compound	space group	case	method	remark	result
SiH3N(CH3)2* → SiH2N(CH3)2* + H* on Si-terminated C54-TiSi2(111) with 13.2 F/nm² preadsorbed	-	1.36 nm² cell	r2SCAN+rVV10//rev-vdW-DF2	the same calculation in rev-vdW-DF2 missed its lab check on clean surfaces' barriers; the surface itself rearranges; the layer rearranges into a lower form than its reference; it may split as it lands; the layer has a lower arrangement that the search missed; the barrier may be too high, as the path starts above the reactants' lowest state; counts from the reactant's rearranged layer; the top may be too high, as its layer is in a higher form than the reactant's; the search may have missed a lower arrangement of the layer; may include a further rebuilding of the surface; the layer is metastable	activation energy (Ea) relative to the adsorbed reactant state 1.37 eV
wurtzite aluminum nitride	P6_3mc, hexagonal	B_Al–Zr_Al, charge -1, spin 1, about Cs symmetry, nucleus: Zr with 5 N at 2.13 to 2.60 Å, part of the defect and with the most spin	r2SCAN on HSE06 geometries	hardly checked against measurements for such a metal; sensitive to the k-mesh; the orbital term is left out, and may be large; the isotropic part lacks core polarization; in a test radical the isotropic part was over 25% off the all-electron value	axial hyperfine parameter b of ⁹¹Zr (defined by A∥ = a + 2b) 6.28 MHz
4H-silicon carbide	P6_3mc, hexagonal	Mg_Si–P_Si, 4H polytype, charge 0, spin 1/2, on the quasi-cubic site of Si and the quasi-cubic site of Si, about C1 symmetry, nucleus: Si with 4 C at 1.85 to 1.91 Å, 1.85 Å from the atom with the most spin	HSE	-	spin density integrated over the atom's Voronoi cell 0.003 electrons; site-projected net spin of s character (PAW sphere) -0.003 electrons; PAW-sphere p spin population of the atom -0.007 electrons; d-projected spin magnetization within the atom's PAW sphere 0.010 electrons
C on Si's site with added H near the interface of nitrided SiO2 on 4H-SiC(11-20)	-	2.3 Å into the 4H-SiC from interface 1	r²SCAN	one site in one model; the passivant doesn't stay bonded at the defect; not checked against measurements	hydrogen binding energy (> 0 if bound) relative to the interstitial 6.8 Å within 4H-SiC, EF at the VBM of 4H-SiC 2.60 eV; hydrogen binding energy (> 0 if bound) relative to the interstitial 6.8 Å within 4H-SiC, EF at mid-gap of 4H-SiC 2.60 eV
fluorite calcium fluoride	-	Vac_F center, net spin 0 μB at charge +1 and 1 μB at charge 0	r²SCAN	such energies were too low in their lab check	vertical photoionisation energy for electron release from charge state 0 3.45 eV; vertical emission energy for recombination of a valence band hole with the defect in charge state 0 4.58 eV
solid Hf2(acac)2(OiPr)6	-	molecular crystal, space group P-1, 1 formula unit per primitive cell, hypothetical packing copied from the Zr analogue	rev-vdW-DF2	-	dens. 1.708 g/cm^3; wavenumber of the lowest-lying optical phonon at the Brillouin zone center 25 cm^-1
the gas-phase dissociative ionization e⁻ + BBr3(PMe3) → BBr2(PMe3)⁺ + Br + 2 e⁻	-	-	CCSD(T)//ωB97X-D3(BJ)	not checked against measurements	thermochemical threshold at 0 K 9.39 eV
Ni diffusion along the Σ5 (210)[001] symmetric tilt grain boundary in fcc Rh	-	-	r²SCAN	this method missed its lab check	activation energy for migration of the Ni–vacancy pair on Rh sites along [001] 1.23 eV; activation energy for migration of the Ni–vacancy pair on Rh sites along [1-20] 1.50 eV; Em(Ni_i) along [001], interstitial or interstitialcy 1.28 eV; Em(Ni_i) along [1-20], interstitial or interstitialcy 1.91 eV
amorphous HfO2 with 6.7 OH per nm²	-	reaction O-AlMeCl* + H2O → O-AlCl(OH)* + CH4 (co-reactant's ligand exchange; following O-H* + AlMe2Cl → O-AlMeCl* + CH4; the grafted Al is bonded to one O and one OH of the surface), 1.19 nm² cell	r2SCAN+rVV10	one patch of a glass that a learned potential made	length of the newly formed Al–O bond in the product 1.78 Å
Ru(0001), with a quarter layer of O in hcp hollows (2×2)	-	C atom (in C8H20N2Si; bonded to N and 3 C; C-N 1.47 Å, C-C 1.53 Å) of reacted SiH2(NHtBu)2 (split into C8H20N2Si (on O and Ru) and 2 × H (on Ru)), coverage 0.57 per nm²	RPBE ΔSCF on r2SCAN+rVV10 geometries	its lab check passed, but had no case like this; other products may be lower	C 1s core-level binding energy relative to EF (calibrated against one experimental peak) 285.84 eV
amorphous Ga-Zn oxide (Ga:Zn = 5:1)	-	O atom (bonded to 2 Ga and 1 Zn at 1.80 to 1.97 Å), defect-free, quenched sample 7	r2SCAN with semicore states	such values missed their lab check; a learned potential made the glass	¹⁷O quadrupole coupling constant (C_Q) 4.91 MHz
reaction SiH3CH3* → CH3* + SiH3* on Ni-terminated δ-Ni2Si(100) (axes b < a < c) precovered with 2.9 CH2CHCH2 per nm²	-	1.05 nm² cell	r2SCAN+rVV10//rev-vdW-DF2	the same calculation in rev-vdW-DF2 missed its lab check on clean surfaces' barriers; the barrier may be too high, as the path starts above the reactants' lowest state; the layer rearranges into a higher form than its reference, and a lower one may exist; an earlier saddle may be higher; the clean surface's value is doubtful	ETS(covered) − ETS(clean), both relative to the gas phase 1.06 eV